Q: What does r²SCAN give for V3C in C2221?
A: The density is 5.88 g/cm^3, the energy above the lowest-energy combination of other phases is 74 meV per atom, the cohesive energy per atom is 5.76 eV per atom and the N(EF) is 0.44 per eV per atom.

Task: estimate the r2SCAN+U result for triclinic Bi3V16O32 in P1, no. 1.
Answer: density 5.57 g/cm^3 and energy above the lowest-energy combination of other phases 13 meV per atom

Q: What does r²SCAN give for chalcopyrite silver gallium ditelluride?
A: The density is 5.85 g/cm^3, the energy above the lowest-energy combination of other phases is -40 meV per atom and the cohesive energy per atom is 2.90 eV per atom.
In experiments on AgGaTe2 (I-42d), the density is 6.05 g/cm³ (chalcopyrite, X-ray) and the cohesive energy is 2.81 eV per atom (heat of atomization).

Q: What does r²SCAN give for orthorhombic La4Rh3Au in Pmm2, no. 25?
A: The density is 8.97 g/cm^3, the energy above the lowest-energy combination of other phases is 30 meV per atom, the cohesive energy per atom is 5.24 eV per atom and the N(EF) is 0.58 per eV per atom.

Task: estimate the r²SCAN result for OsGa3 in P42/mnm.
Answer: density 9.30 g/cm^3, energy above the lowest-energy combination of other phases -144 meV per atom and cohesive energy per atom 4.45 eV per atom

Task: estimate the r²SCAN result for CaIrGa in Pnma.
Answer: density 8.72 g/cm^3, energy above the lowest-energy combination of other phases -2 meV per atom, cohesive energy per atom 4.69 eV per atom and N(EF) 0.43 per eV per atom

Q: What does r2SCAN+rVV10 give for monoclinic Ag5Hg4P8Cl5 in C2/m, no. 12?
A: The density is 6.11 g/cm^3, the energy above the lowest-energy combination of other phases is -19 meV per atom and the cohesive energy per atom is 2.83 eV per atom.

Q: What does r²SCAN give for Y2AsO in R-3m?
A: The density is 5.90 g/cm^3, the energy above the lowest-energy combination of other phases is 279 meV per atom, the cohesive energy per atom is 5.73 eV per atom and the N(EF) is 0.36 per eV per atom.

Q: What does r2SCAN+rVV10 give for rhombohedral PbSnTeSe in R3m, no. 160?
A: The density is 7.29 g/cm^3, the energy above the lowest-energy combination of other phases is 26 meV per atom and the cohesive energy per atom is 3.40 eV per atom.

Task: estimate the r2SCAN+U result for rhombohedral NaTlO2 in R-3m, no. 166 (spin-restricted).
Answer: density 8.02 g/cm^3

Q: What does r²SCAN give for orthorhombic ZnGaON in Pmc21, no. 26?
A: The density is 5.86 g/cm^3, the energy above the lowest-energy combination of other phases is 76 meV per atom and the cohesive energy per atom is 4.06 eV per atom.

Q: What does vdW-DF3-opt2 give for monoclinic ZrTiTe4 in P2/m, no. 10?
A: The density is 6.44 g/cm^3, the energy above the lowest-energy combination of other phases is 12 meV per atom and the N(EF) is 0.43 per eV per atom.

Q: What does r²SCAN give for cubic HfMn in Fd-3m, no. 227?
A: The density is 11.03 g/cm^3, the energy above the lowest-energy combination of other phases is 13 meV per atom, the cohesive energy per atom is 4.93 eV per atom and the N(EF) is 0.72 per eV per atom.

Task: estimate the r2SCAN+U result for tetragonal NdMnO4 in I41/amd, no. 141.
Answer: density 5.10 g/cm^3 and energy above the lowest-energy combination of other phases 59 meV per atom

Q: What does r²SCAN give for Ca2Pd2Pb in Fdd2?
A: The density is 7.02 g/cm^3, the cohesive energy per atom is 3.74 eV per atom and the N(EF) is 0.179 per eV per atom.

Task: estimate the r2SCAN+U result for rhombohedral Cr3MoO6 in R3, no. 146.
Answer: density 5.63 g/cm^3 and energy above the lowest-energy combination of other phases 15 meV per atom

Q: What does r2SCAN+rVV10 give for Na2MgSnS4 in P2/m?
A: The density is 3.30 g/cm^3, the energy above the lowest-energy combination of other phases is 3 meV per atom and the cohesive energy per atom is 3.69 eV per atom.

Task: estimate the r²SCAN result for triclinic Ce11O20 in P-1, no. 2.
Answer: density 6.76 g/cm^3, energy above the lowest-energy combination of other phases -2 meV per atom and cohesive energy per atom 6.99 eV per atom

Task: estimate the r²SCAN result for trigonal CaAl2Si2 in P-3m1, no. 164.
Answer: density 2.37 g/cm^3, energy above the lowest-energy combination of other phases -69 meV per atom, cohesive energy per atom 4.08 eV per atom and N(EF) 0.09 per eV per atom

Q: What does r2SCAN+rVV10 give for rhombohedral Th4C3 in R-3m, no. 166?
A: The density is 10.52 g/cm^3, the energy above the lowest-energy combination of other phases is 14 meV per atom, the cohesive energy per atom is 7.31 eV per atom and the N(EF) is 0.62 per eV per atom.

Q: What does r²SCAN give for monoclinic Y2Mo3Ge4 in P21/c, no. 14?
A: The density is 7.88 g/cm^3, the energy above the lowest-energy combination of other phases is 12 meV per atom, the cohesive energy per atom is 5.07 eV per atom and the N(EF) is 0.35 per eV per atom.

Q: What does r2SCAN+U give for weberite calcium pyroantimonate?
A: The density is 5.17 g/cm^3 and the energy above the lowest-energy combination of other phases is -81 meV per atom.

Q: What does r²SCAN give for monoclinic Y2CoSi2 in C2/m, no. 12?
A: The density is 5.15 g/cm^3, the energy above the lowest-energy combination of other phases is 19 meV per atom, the cohesive energy per atom is 5.23 eV per atom and the N(EF) is 0.53 per eV per atom.

Q: What does r2SCAN+U give for tetragonal FeTiTaO6 in P42nm, no. 102?
A: The density is 6.44 g/cm^3 and the energy above the lowest-energy combination of other phases is 15 meV per atom.

Task: estimate the r2SCAN+rVV10 result for chalcopyrite zinc silicon diphosphide.
Answer: density 3.44 g/cm^3, energy above the lowest-energy combination of other phases -161 meV per atom and cohesive energy per atom 3.79 eV per atom
In the lab, it shows a density of 3.39 g/cm³ (X-ray).

Task: estimate the r²SCAN result for Ag2InF6 in P42/mnm.
Answer: density 5.42 g/cm^3, energy above the lowest-energy combination of other phases 27 meV per atom, cohesive energy per atom 3.42 eV per atom and N(EF) 0.32 per eV per atom

Q: What does r²SCAN give for tetragonal Co4Pt5 in I4/mmm, no. 139?
A: The density is 16.41 g/cm^3, the energy above the lowest-energy combination of other phases is 38 meV per atom, the cohesive energy per atom is 5.33 eV per atom and the N(EF) is 0.55 per eV per atom.

Q: What does r²SCAN give for rhombohedral HgZnS2 in R3m, no. 160?
A: The density is 6.06 g/cm^3, the energy above the lowest-energy combination of other phases is 53 meV per atom and the cohesive energy per atom is 2.52 eV per atom.

Task: estimate the HSE result for monoclinic ErAgW2O8 in C2/m, no. 12.
Answer: density 8.46 g/cm^3 and energy above the lowest-energy combination of other phases 6 meV per atom

Q: What does vdW-DF-cx give for tetragonal Bi2OS2 in P4/nmm, no. 129?
A: The density is 7.67 g/cm^3 and the energy above the lowest-energy combination of other phases is -1 meV per atom.

Task: estimate the r2SCAN+U result for tetragonal SrCu2O4 in I41/amd, no. 141.
Answer: density 4.70 g/cm^3 and energy above the lowest-energy combination of other phases 117 meV per atom

Q: What does r²SCAN give for trigonal ScNi2In2 in P-3m1, no. 164?
A: The density is 7.42 g/cm^3, the energy above the lowest-energy combination of other phases is 13 meV per atom, the cohesive energy per atom is 4.03 eV per atom and the N(EF) is 0.34 per eV per atom.